Task: estimate the PBEsol result for a (11-20)-oriented TiNbAlC surface [P-6m2] (film thickness 6.1 Å).
Answer: D(E) averaged from about 0.2 eV below to about 0.2 eV above E_F 0.662 states/eV per atom

Task: estimate the PBEsol result for a (001) film of AuSn4 (about 10 Å thick, with Bi for the outermost Sn).
Answer: D(E) averaged from about 0.2 eV below to about 0.2 eV above E_F 0.381 states/eV per atom

Task: estimate the r2SCAN result for a (0001)-oriented Ti3Pb surface [P63/mmc] (film thickness 9.5 Å).
Answer: D(E) averaged from about 0.2 eV below to about 0.2 eV above E_F 1.429 states/eV per atom

Task: estimate the LDA result for a film, in (11-20) orientation, of CdZn (≈9-Å-thick layer) (remark: doubtful).
Answer: D(E) averaged from about 0.2 eV below to about 0.2 eV above E_F 0.407 states/eV per atom

Q: What does PBE give for the (100) surface of LaNi2P2 [I4/mmm] (8.0 Å film)?
A: The D(E) averaged from about 0.2 eV below to about 0.2 eV above E_F is 0.736 states/eV per atom.

Q: What does PBE give for a (010)-oriented Nb2AsP surface [Imm2] (film thickness 5.1 Å)?
A: The D(E) averaged from about 0.2 eV below to about 0.2 eV above E_F is 0.930 states/eV per atom.

Task: estimate the r2SCAN result for MnPdGe [P-62m].
Answer: D(E) averaged from about 0.2 eV below to about 0.2 eV above E_F 0.288 states/eV per atom, spin polarization near the Fermi level -10.40 % and maximum atom-resolved spin moment 3.736 μB

Q: What does PBEsol give for a film, in (111) orientation, of Ag (silver) (t ≈ 9 Å, outermost Ag atoms replaced with Pd)?
A: The D(E) averaged from about 0.2 eV below to about 0.2 eV above E_F is 0.544 states/eV per atom.